| Crystal | Space group | Case | Theory | Remark | Specific surface energy [J/m^2] |
|---|---|---|---|---|---|
| ZrNi<sub>2</sub>Sn (10-10) | #194 | 11.0 Å thick film | GAM | doubtful: it includes the strain energy of another functional's geometry | 2.27 |